Simulation summary

Formula & Symmetry & Functional & Remark & Result \\
\hline
NpNaP$_{2}$O$_{7}$ & C2 & r2SCAN meta-GGA & - & nearest neighbours (P–O) 1.52 Å; nearest neighbours (Np–O) 2.33 Å; nearest neighbours (Na–O) 2.39 Å \\
MgMn4S6 & P-1 & HSE06 hybrid DFT & - & calculated band gap 0.42 eV \\
LaIr2Al3 & C2/m & r2SCAN meta-GGA & - & reflectance (450 nm) 47 %; reflectance (550 nm) 54 %; reflectance (633 nm) 59 %; reflectance (650 nm) 59 % \\
ZnPtBaGe$_{2}$ & I$\bar{4}$m2 & r2SCAN meta-GGA & - & permittivity at 633 nm (ε1) 4.8; permittivity at 633 nm (ε2) 22 \\
perovskite NaSbO3 & Pnma & r2SCAN meta-GGA & - & electron mass (along a) 0.45 m_e; electron mass (along b) 0.48 m_e; electron mass (along c) 0.55 m_e \\
CuIrYSi$_{2}$ & I$\bar{4}$m2 & r2SCAN meta-GGA & - & interband ε2 (3 eV) 9.9; interband ε2 (5 eV) 8.0 \\
AuPd$_{2}$Mg$_{2}$ & Cmc2$_{1}$ & r2SCAN meta-GGA & - & mean Bader basin volume (Mg) 5.6 Å³; mean Bader basin volume (Pd) 22.5 Å³; mean Bader basin volume (Au) 25.1 Å³ \\
La$_{4}$GeSb$_{2}$Te & P2/m & r2SCAN+rVV10 & - & calculated band gap 0.00 eV \\
Rh$_{4}$FeTi$_{5}$ & P4/mmm & r2SCAN meta-GGA & - & states at the Fermi level per eV per atom of its element (Ti 3d) 0.87; states at the Fermi level per eV per atom of its element (Fe 3d) 0.39; states at the Fermi level per eV per atom of its element (Rh 4d) 0.41 \\
Rb$_{2}$NaCmF$_{6}$ & I4/m & r2SCAN meta-GGA & - & mean Bader charge (Rb) 0.90 e; mean Bader charge (Na) 0.90 e; mean Bader charge (Cm) 2.25 e; mean Bader charge (F) -0.83 e \\
Ag$_{2}$CuPd$_{3}$ & Cmmm & r2SCAN meta-GGA & - & colour CIELAB (L*) 81; colour CIELAB (a*) 1; colour CIELAB (b*) 7; colour CIELAB (C*) 7 \\
Ga$_{2}$ZnCu$_{4}$Ti & P4/mmm & r2SCAN meta-GGA & - & permittivity at 633 nm (ε1) -3.1; permittivity at 633 nm (ε2) 25 \\
MgAl$_{2}$P$_{3}$O$_{12}$ & Cc & r2SCAN meta-GGA & - & mean Bader basin volume (Mg) 5.2 Å³; mean Bader basin volume (Al) 3.5 Å³; mean Bader basin volume (P) 2.7 Å³; mean Bader basin volume (O) 18.9 Å³ \\
Zr4C3Sb & P63/mmc & r2SCAN meta-GGA & - & interband ε2 (0.5 eV) 61; interband ε2 (0.75 eV) 40; interband ε2 (1 eV) 28; interband ε2 (1.25 eV) 27; interband ε2 (1.5 eV) 20; interband ε2 (2 eV) 14 \\
IrRuYP$_{2}$ & I$\bar{4}$m2 & r2SCAN meta-GGA & - & absorption of a small sphere in water (400 to 700 nm) 16 μm²/μm³; absorption of a small sphere in water (700 to 1350 nm) 4.8 μm²/μm³ \\
CuRhCoHf & Pmmm & r2SCAN meta-GGA & - & quadrupole coupling size (Cu) 12.7 MHz; highest NQR line (Cu) 6.78 MHz \\
Zn$_{2}$AgMgLa$_{4}$ & R$\bar{3}$m & r2SCAN meta-GGA & - & volume 27.9 Å³ per atom \\
cubic SnNi$_{2}$U & - & r2SCAN meta-GGA & metallic, and in good metals electrons carry most of the heat & bulk over shear modulus 3.63; longitudinal sound speed 3.98 km/s; transverse sound speed 1.79 km/s; mean sound speed 2.01 km/s; Debye temperature 233 K; minimum lattice thermal conductivity 0.63 W/(m K) \\
Ca3Zn9Ge2 & Immm & r2SCAN meta-GGA & - & volume 18.4 Å³ per atom \\
Mg$_{4}$KAsP$_{2}$ & P4/mmm & r2SCAN with spin–orbit coupling & - & valence spin splitting 0.00 meV; valence spin splitting coefficient α 0.00 eV Å; conduction spin splitting 0.00 meV; conduction spin splitting coefficient α 0.00 eV Å \\
Ag$_{6}$PF$_{12}$ & R$\bar{3}$ & HSE06 hybrid DFT & - & calculated band gap 0.00 eV \\
CaAg2SiS4 & I222 & r2SCAN meta-GGA & - & electrons per atom (filled shells, Ag 4d) 9.8; band centre from the valence band top (filled shells, Ag 4d) -4.43 eV; electrons per atom (filled shells, Si 3p) 2.2; electrons per atom (filled shells, S 3p) 4.9; band centre from the valence band top (filled shells, S 3p) -4.18 eV \\
PdMn$_{2}$Na$_{2}$O$_{6}$ & C2/m & HSE06 hybrid DFT & - & sizes of the largest moments within atomic spheres (Mn) 3.31 μB \\
lithium tetraiodogallate & P2$_{1}$/c & r2SCAN+rVV10 & - & electrons per atom (filled shells, Ga 4s) 1.1; band centre from the valence band top (filled shells, Ga 4s) -6.76 eV; electrons per atom (filled shells, Ga 4p) 1.8; electrons per atom (filled shells, I 5p) 5.3; band centre from the valence band top (filled shells, I 5p) -1.44 eV \\